Computed values

formula	case	functional	remark	E(q = -1, R_eq of q = -2) − E(q = -1, R_eq of q = -1) [eV]	E(q = -2, R_eq of q = -1) − E(q = -2, R_eq of q = -2) [eV]
monoclinic hafnium dioxide	complex formed by the hydrogen interstitial and scandium at the hafnium position, M_tot = 1 μ_B at q = -1, M_tot = 0 μ_B at q = -2	DD-r2SCAN	one charge is never the lowest (negative U); the pair isn't bound at some charges; such values missed their lab check	1.81	3.39